Q: What does r2SCAN give for trigonal Rb2EuF6 (space group P-3m1)?
A: The volume per atom is 17.9 Å^3/atom.